Si (elemental silicon), point defect Ti(i), at the chemical-potential limit giving the lowest formation energy, Δμ(Ti) = -1.66 eV (elemental reference); r²SCAN with HSE06 band edges (remark: a lower state may be missing; the defect may not keep this charge in a larger cell; an unsure finite-size correction); formation energy at the VBM for charge state +3 2.38 eV
Be-substituted wurtzite ZnO (8.33% cation-site substitution), (0001) film, εxx = εyy = -1%, single SQS cell (Zn44Be4O48); DFT-LDA (remark: not checked against measurements); longitudinal wave velocity along the c axis at constant electric displacement 6.95 km s⁻¹
rutile germanium oxide (P42/mnm, No. 136); HSE06 (partly with r²SCAN force constants); phonon cutoff frequency 26.5 THz; slow S-wave velocity VS2 averaged over propagation directions 4.49 km s⁻¹; directionally averaged fast transverse sound velocity 5.61 km s⁻¹; orientation-averaged P-wave velocity VP 9.08 km s⁻¹
atomic O adsorbed on Al-terminated RuAl(100) precovered with 16.7 O per nm², 1.07 nm² surface supercell; rev-vdW-DF2 (remark: this method missed its lab check on clean surfaces; the surface itself rearranges; the layer rearranges into a lower form than its reference; the layer has a lower arrangement that the search missed); formation energy ΔEf with respect to gaseous H2O and H2 -2.88 eV; ΔΔE_ads vs. clean surface (positive = weaker binding) -1.78 eV
the aqueous cleavage of the Si-N bond of Si(OH)-NH at a corner of the cage Si4(NH)6, whose other corners bear H (a cluster model of silicon nitride) by HF, 3 further explicit waters, etchant at 1 mol/L, associative path; ωB97M-V/SMD//B3LYP-D4 (remark: this method missed its lab check); Gibbs free energy of association of the separated reactants into the reactant complex at 25 °C -3.2 kJ/mol; free energy of the Si–F bond-forming transition state TS1 relative to the isolated reactants at 25 °C 11.7 kJ/mol; ΔG(INT) vs. separated reactants (adduct, 25 °C) -46.3 kJ/mol; ΔG(isolated reactants → transition state 2) for cleavage of the Si–N bond at 25 °C -44.1 kJ/mol; ΔG of the product complex vs. separated reactants (25 °C) -109.6 kJ/mol
gas-phase reaction between GaF3 and CH3 yielding GaF2 and CH3F by abstraction; CCSD(T)//ωB97X-D3(BJ); ΔH of reaction at 298 K 65.3 kJ/mol
reaction Ru(acac)3* + O* → Ru(acac)2* + CH3C(O)2CHC(CH3)O* on Ru(0001), acac: acetylacetonate; rev-vdW-DF2 (remark: the saddle is only one stage's, and another may be higher; DFT didn't follow the whole path); stretched Ru-O bond length in the TS geometry (bond breaking) 2.08 Å; d(C–O) at the transition state for the incipient bond 1.65 Å; transition-state imaginary-mode wavenumber with immobile slab atoms, sign dropped 217 1/cm; net Bader charge on the adsorbate in the activated complex -2.00 e; ZPE(TS) − ZPE(reactant state) -0.02 eV
InGaZnO4 quenched into the amorphous state at 3 K ps⁻¹, O atom (neighbours Ga at 1.81 Å (which has 3 O), Zn at 1.96 Å (4 O), In at 2.20 Å (5 O); 1.99 Å from the defect) at an O vacancy (charge +1; the missing O was bonded to 3 Ga; nearest metals Ga at 1.8 Å, Ga at 2.0 Å, Ga at 2.4 Å, Ga at 2.8 Å and Zn at 3.4 Å); HSE06 on r²SCAN geometries (remark: a learned potential made the glass; this form is never the stable one in HSE06); l = 0 component of the spin population in the atom's PAW augmentation sphere 0.004 electrons; p spin population ρp inside the atom's PAW sphere 0.075 electrons
NiSi (nickel monosilicide) (Pnma, No. 62), point defect C(i); r²SCAN (remark: not checked against measurements); ΔEf relative to the most stable C site (Ni-rich limit set by E_f = 0 for a native defect) 0.90 eV; ΔEf relative to the most stable C site (Si-rich limit set by E_f = 0 for a native defect) 1.76 eV; relative formation energy of C (most stable site = 0) at chemical potentials midway between the two limits 0.71 eV
amorphous Si3N4 with 4.3 NH2 and 4.3 NH per nm², Mo(CO)6 adsorbed on a full inhibitor layer of methanesulfonic acid (bound by MeSO3H + NH2* → CH3SO3* + NH3; 3.4 per nm²), 1.16 nm² cell; optB88-vdW//r²SCAN+rVV10 (remark: not checked against measurements; one patch of a glass that a learned potential made; the slab has a lower form); molecular adsorption energy, E(surface + molecule) − E(surface) − E(molecule) -0.79 eV
amorphous SiO2 surface carrying 4.1 × 10¹⁴ OH/cm², band of the Si-O stretch of OH bonded to Si (mixed with the motion of the slab's own bonds; 4 modes per cell) at the reacting site before the step O-H* + Hf(NEtMe)4 → O-Hf(NEtMe)3* + HNEtMe, 1.5 nm² supercell; rev-vdW-DF2 (remark: such values missed their lab check in r2SCAN+rVV10; one small patch, and a learned potential made the glass); harmonic band position averaged over modes with intensities as weights 935 1/cm
amorphous GaZnO_x (Ga/Zn = 5/1), Ga atom (neighbours O at 1.81, 1.84 and 1.85 Å; H at 1.59 Å; nearest metal Ga at 3.06 Å; 1.59 Å from the defect) at an O vacancy holding one H (charge 0; as H on metal; the missing O was bonded to 3 Ga and 1 Zn; nearest metals Ga at 1.6 Å, Ga at 1.9 Å, Ga at 2.3 Å, Zn at 2.7 Å and Ga at 3.4 Å); HSE06 on r²SCAN geometries (remark: a learned potential made the glass; this form is never the stable one in HSE06); l = 0 component of the spin population in the atom's PAW augmentation sphere 0.025 electrons; p spin population ρp inside the atom's PAW sphere 0.032 electrons; l = 2 spin population in the atom's PAW augmentation sphere 0.005 electrons
gaseous MoCl4I⁺, singlet, cation of: tetrachloroiodomolybdenum; ωB97X-D3(BJ) (remark: a ground state's spin is unsure); distance between the central Mo atom and a coordinating Cl atom 2.214 Å; R_Mo–I 2.445 Å; smallest Cl–Mo–Cl bond angle 86 degrees; ∠(Cl–Mo–Cl)_max 150 degrees; Cl–Mo–I interatomic angle 105 degrees
amorphous 1:1:2 indium-gallium-zinc oxide, O atom (neighbours Zn at 1.95 Å (which has 4 O), Zn at 2.02 Å (4 O), In at 2.10 Å (6 O), In at 2.19 Å (4 O); 3.03 Å from the defect) at interstitial H (charge -1; as H on metal; nearest metals Zn at 1.7 Å, In at 1.9 Å, Zn at 2.7 Å, Ga at 2.9 Å and Zn at 3.4 Å); LAK ΔSCF on r²SCAN geometries (remark: not checked against measurements; a learned potential made the glass; usually not the lowest form at this charge; includes a lasting rearrangement of the glass; without the cell's charged background, about 0.2 eV higher per unit of positive charge); EB(O 1s) − ⟨EB(O 1s, defect-free film)⟩ -0.34 eV
non-crystalline HfO2 with 6.7 surface OH groups per square nanometer, bis(ethylcyclopentadienyl)ruthenium adsorbed on a full inhibitor layer of butylphosphonic acid (bound by BuPO3H2 + OH* → PC4H10O3* + H2O; 3.3 per nm²), less one molecule per cell,, 1.19 nm² periodic slab, gas held at 10 Pa; transition-state theory on ωB97M-V//r²SCAN+rVV10 (remark: not checked against measurements; one patch of a glass that a learned potential made; with estimated vibrations); common logarithm of the fraction of sites occupied by the intact molecule at equilibrium at 250 °C, disregarding reactions -0.8
B substituting for Si at the (101) twin boundary in C54 TiSi2, substituting for Si on the boundary plane, one solute atom per 0.80 nm², with a the shortest axis and c the longest; r²SCAN (remark: not checked against measurements); impurity segregation energy with respect to a substitutional lattice site in bulk TiSi2 (negative if bound) -0.76 eV